Nb5N6 (P63/mcm), neutral vacancy on the nitrogen sublattice by r²SCAN → change of the net moment by a vacancy 0.00 μB